| crystal | space group | theory | result |
|---|---|---|---|
| AcAsO3 | #11 | r2SCAN | actinium 6d occupation number per atom 1.1; mean energy of the filled actinium 6d states measured from the valence band edge -3.37 eV; actinium 5f occupation number per atom 0.4; mean energy of the filled actinium 5f states measured from the valence band edge -2.95 eV; arsenic 4s occupation number per atom 1.1; mean energy of the filled arsenic 4s states measured from the valence band edge -7.39 eV |
| Li2NbO2N | #15 | r2SCAN | niobium 4d occupation number per atom 2.7; mean energy of the filled niobium 4d states measured from the valence band edge -3.87 eV; oxygen 2p occupation number per atom 5.1; mean energy of the filled oxygen 2p states measured from the valence band edge -2.99 eV; nitrogen 2p occupation number per atom 4.2; mean energy of the filled nitrogen 2p states measured from the valence band edge -2.11 eV |